DFT results

At the HISS level, InSbSe4 [P2/c, monoclinic] (remark: doubtful: it includes the strain energy of another functional's geometry) shows a configurational energy (P2/m ordering taken as zero) of -89.02 meV atom⁻¹.